[PBE0-D3(BJ)//ωB97X-D3(BJ)] gas-phase dissociative ionization e⁻ + MoO2Cl2(thf) → MoO2Cl2⁺ + THF + 2 e⁻, thf: tetrahydrofuran (remark: not checked against measurements): thermochemical reaction threshold ΔE(0 K) = 11.99 eV
[r²SCAN-D4//ωB97X-D3(BJ)] the gas-phase dissociative ionization e⁻ + Mg(EtCp)(NH2) → Mg(NH2) + EtCp⁺ + 2 e⁻ (remark: not checked against measurements; a ground state's spin is unsure): thermochemical reaction threshold ΔE(0 K) = 11.06 eV